4H-SiC, Ni at the Si position, 4H polytype, charge -2, spin 1, on the hexagonal site of Si, about C3v symmetry, nucleus: Si with 4 C at 1.81 to 1.91 Å, 3.05 Å from the atom with the most spin, mean of 3 alike
functional: r2SCAN on HSE06 geometries
N↑ − N↓ in the atom's Voronoi cell: 0.008 electrons

Co(cyclo[C(CHCH3)CHCHCHCH])(EtCp) adsorbed on Si-terminated CoSi2(111)
functional: rev-vdW-DF2
shortest C–Si bond length between adsorbate and surface: 2.00 Å
max. C-C bond length (adsorbate): 1.53 Å
longest intra-adsorbate Co-C bond length: 2.09 Å

oxidation of the Ge–H bond in GeF3-H by HO2⁻ in water, 3 additional explicit water molecules, 1 M etchant, stepwise oxidation
functional: PBE0-D3(BJ)/SMD//B3LYP-D4
remark: this method missed its lab check; no saddle was found, so a constrained structure stands in for it; in ωB97M-V/SMD it lies below a neighboring minimum, so is no barrier from that side
free energy of the Ge–O bond-forming transition state TS1 relative to the isolated reactants at 25 °C: 26.1 kJ/mol

Rh5 on S-deficient monolayer MoS2 (freestanding, one S vacancy per 16 top S sites), lowest-energy structure found, unreacted with the surface
functional: r2SCAN+rVV10
remark: this method missed its lab check; each separated part has a vacancy of its own; rests on an intact structure that is metastable against reacting with the surface
adatom detachment energy (one atom, final state an isolated adatom): -0.90 eV

gaseous MoO2I2, name: diiododioxomolybdenum
functional: CCSD(T)//ωB97X-D3(BJ)
remark: not checked against measurements; probably a little low, as the bonds to iodine come out too short
vertical electron affinity EA_v: 2.21 eV
vertical detachment energy (VDE) of the anion: 2.97 eV

bare Cu(111), reaction [C6H4N3]* + HfCp(NMe2)3 → NMe2* + [C6H4N3]Hf(C5H5)(NMe2)2* (HfCp(NMe2)3 = (cyclopentadienyl)tris(dimethylamido)hafnium) at a full inhibitor layer of benzotriazole (bound by benzotriazole → C6H4N3* + ½ H2; 4.7 per nm²), less one molecule per cell,, 1.48 nm² cell, gas at 10 Pa
functional: transition-state theory on r2SCAN+rVV10
remark: not checked against measurements; a higher saddle may lie on the way; a surface atom is drawn up, over an unknown barrier; from a constrained structure, not a true saddle; with estimated vibrations
log10 of net reaction events per site per second at 150 °C, disregarding competing reactions: -22.6
log10 of net reaction events per site per second at 250 °C, disregarding competing reactions: -18.8
log10 of net reaction events per site per second at 350 °C, disregarding competing reactions: -16.5

interstitial H in a stack of monoclinic HfO2(010) between Mo(110) electrodes with 5.6 more O per nm², in m-HfO2, 4.1 Å from the electrode surface plane at interface 1, areal density 9.4×10¹³ cm⁻²
functional: DFT-r2SCAN
remark: one site in one model; the defect moves or rebonds away from this site
number of electrons the electrode gains from the defect, from Bader analysis: -0.38
Bader charge on H: -0.62 e
distance from the H atom to its nearest bonded neighbour, Hf: 2.1 Å

reaction Ru(dmbd)* + O* → Ru(CH3C(CH2)C(CH2)CH2)* + OH* on Ru(10-15), dmbd: 2,3-dimethylbutadiene
functional: r2SCAN+rVV10//rev-vdW-DF2
remark: the same calculation in rev-vdW-DF2 missed its lab check
ΔE‡ from the separately adsorbed reactants: 1.52 eV

vapor-phase oxidative addition (OA) step W(CO)5 + SiH2Cl2 → WH(SiHCl2)(CO)5
functional: r2SCAN-D4//ωB97X-D3(BJ)
remark: the same calculation in ωB97M-V missed its lab check on transition metals' reaction enthalpies; the bond is only partly broken in the product
ΔH_rxn at 298 K: -85.2 kJ/mol

SiBrCl3 adsorbed on Si-terminated HfSi(210) (axes b < c < a)
functional: rev-vdW-DF2
remark: this method missed its lab check on binding energies
harmonic Gibbs free energy of adsorption at 10 Pa and 200 °C: 0.51 eV
harmonic Gibbs free energy of adsorption at 10 Pa and 300 °C: 0.76 eV
harmonic Gibbs free energy of adsorption at 10 Pa and 400 °C: 1.01 eV

α-cristobalite SiO2(101) slab with single (Q3) silanols at a coverage of 4.9 nm⁻², N atom (in C6H18HfMgN3O; bonded to 2 C and Hf; one of 2 alike) of the adsorbed product of the step Mg-O-H* + Hf(NMe2)4 → Mg-O-Hf(NMe2)3* + HNMe2 (earlier: MgCp2 binds at O-H and loses Cp as CpH, then H2O replaces the grafted group's Cp with OH, releasing CpH), surface concentration Γ = 0.61 nm⁻²
functional: HSE06 ΔSCF on r2SCAN+rVV10 geometries
remark: its lab check passed, but had no case like this; the product may have lower forms
N 1s binding energy (referenced to the vacuum level of the adsorbate-free surface, calibrated to one measured line): 403.58 eV

Ta in Im-3m, interstitial Cu
functional: DFT-r2SCAN
remark: not checked against measurements
impurity formation energy of Cu with μ_Cu = E_bulk(Cu): 3.43 eV

Ti(CH3)Br3* → TiBr3* + CH3* on Al-terminated γ-TiAl(110)
functional: rev-vdW-DF2
remark: this method missed its lab check
intrinsic activation energy of the surface step, from the adsorbed reactant: 0.62 eV

the aqueous equilibrium [ScF3(H2O)3] + F⁻ ⇌ [ScF4(H2O)2]⁻ + H2O
functional: PBE0-D3(BJ)/SMD//B3LYP-D4 with 12 explicit outer waters
remark: the same calculation in ωB97M-V/SMD missed its lab check; the method's mean absolute error on like measurements is 2.2 log units
log10 of the association constant at 25 °C: 4.8

Ti2Rh in I4/mmm, r2SCAN structure
functional: DFT-PBEsol
ballistic conductance per unit area across the (001) plane: 0.423 ×10¹⁵ S/m²
ballistic conductance per unit area across the (100) plane: 0.593 ×10¹⁵ S/m²
ballistic conductance per unit area across the (110) plane: 0.519 ×10¹⁵ S/m²
ballistic conductance per unit area across the (101) plane: 0.573 ×10¹⁵ S/m²
ballistic conductance per unit area across the (111) plane: 0.523 ×10¹⁵ S/m²

gas-phase reaction Zr(NMe2)(OiPr)3 → Zr(NMe2)(OiPr)2 + OiPr
functional: r2SCAN-D4//PBE0-D3(BJ)
remark: not checked against measurements
bond dissociation enthalpy (BDE) at 298 K: 454.7 kJ/mol